1. Hf2GeN (space group P63/mmc): optB88-vdW (remark: without LO-TO splitting) highest optical phonon frequency at Γ 512 cm^-1
2. sodium calcium lanthanum bromide (NaCaLaBr6) (space group P3), with the lattice vectors of NaSrLaBr6: HSE06 (remark: without LO-TO splitting) highest optical phonon frequency at Γ 140 cm^-1
3. indium aluminum antimonide (In5AlSb6) (space group P3m1): PBEsol (remark: without LO-TO splitting) highest optical phonon frequency at Γ 299 cm^-1
4. Ga2BN2P (space group Imm2): r²SCAN (remark: without LO-TO splitting) highest optical phonon frequency at Γ 812 cm^-1